At the PBEsol level, the band of the bend of SiH bonded to three Si (4 modes per cell) at the reacting site before the step Cl* + H* → HCl(g) (at two bonded surface atoms (Si-Cl and Ge-H)) on otherwise H-covered Si(110) (1.3 nm² cell) (remark: not checked against measurements; rough, from few k-points) shows an infrared intensity (per cell, summed over both in-plane directions) of 960 km/mol.
At the PBEsol level, the band of the rock of SiH3 bonded to O (2 modes per cell) at the reacting site before the step O-SiH3* + H2O → O-SiH2(OH)* + H2 (earlier: SiH3(NiPr2) binds at O-H and loses NiPr2 as HNiPr2) on α-cristobalite SiO<sub>2</sub>(101) with a single-silanol density of 4.9 nm⁻² (slab model with a cell area of 1.6 nm²) (remark: not checked against measurements; rough, from few k-points) shows an infrared intensity (per cell, summed over both in-plane directions) of 260 km/mol.